First-principles data

In7P4Sb3 (P1), neutral P vacancy (site 3 of 4), 28-atom cell, chemical potentials of the pure elements | r2SCAN+SOC (remark: doubtful: it includes the strain energy of another functional's geometry) | formation energy: 2.45 eV
Fe4Pt5Ni4 (P-1), neutral Ni-on-Pt antisite (next to 4 Fe and 8 Pt), 26-atom cell, from the pure elements | r2SCAN meta-GGA | formation energy: 0.11 eV